First-principles data

We ran r²SCAN on Ru on Pt's site at the coherent twin boundary on (111) in cubic Pt [No. 225] and found that its magnetic moment of Ru at the site nearest the fault plane is 1.63 Bohr magnetons and its magnetic moment of the ruthenium atom at a site remote from the fault plane is 1.58 Bohr magnetons.